Computed values

Compound  Space group  System  Theory  Remark  Result
beta-Si3N4  P63/m  interstitial O, charge +1, spin 1/2, about C1 symmetry, nucleus: Si with 1 O at 1.66 Å and 3 N at 1.68 to 1.70 Å, 2.73 Å from the atom with the most spin  DFT-HSE06  -  site spin magnetisation (Voronoi-cell integration) 0.014 electrons; s-projected spin magnetization within the atom's PAW sphere 0.004 electrons; spin-up minus spin-down p occupation in the atom's PAW sphere 0.008 electrons; atomic d spin population ρ_d (PAW sphere) 0.005 electrons
aminated (001)-oriented monoclinic HfO2 with surface densities of 3.8 nm⁻² for bridging NH2 and 3.8 nm⁻² for bridging OH  -  surface Hf atom (bonded to 5 O and N, and to S of the adsorbate; 1.2 Å below the adsorbate-free surface's top heavy atom) beside intact adsorbed EtSH, 0.95 nm⁻² coverage  HSE06 ΔSCF on r²SCAN+rVV10 geometries  its lab check passed, but had no case like this; the surface is metastable, as it has a lower form; its calibration, in a metal, may not carry over; less sure for a transition metal in a compound  Hf 4f7/2 XPS binding energy referred to the vacuum level of the surface before adsorption and calibrated to a single measured peak 20.58 eV
reaction NH3* → NH2* + H* on Ru(0001) precovered with 1.3 chd per nm²  -  1.59 nm² cell, chd: 1,3-cyclohexadiene  harmonic transition-state theory on r²SCAN+rVV10//rev-vdW-DF2  the same calculation in rev-vdW-DF2 missed its lab check on clean surfaces' barriers; the search may have missed a lower arrangement of the layer  base-10 logarithm of the forward reaction rate constant in s⁻¹ at 200 °C 2.0; base-10 logarithm of the forward reaction rate constant in s⁻¹ at 300 °C 3.9; base-10 logarithm of the forward reaction rate constant in s⁻¹ at 400 °C 5.3; log10 k_b (s⁻¹ per site, unit coverages) at 300 °C 1.2
Si-O bond breaking by HF2⁻(aq) in a cluster model of hydrogen silsesquioxane (SiH2(OSiH3)-OSiH3)  -  3 additional explicit H₂O, etchant at 1 mol L⁻¹, associative reaction path  DLPNO-CCSD(T)/CBS//B3LYP-D4 plus ωB97M-V/SMD solvation  this method missed its lab check  largest free energy barrier at 25 °C measured from the reactants or any preceding minimum 49.6 kJ/mol; log10 of the reaction rate per bond in 1/s from the Eyring equation at 25 °C with 1 M etchant 4.1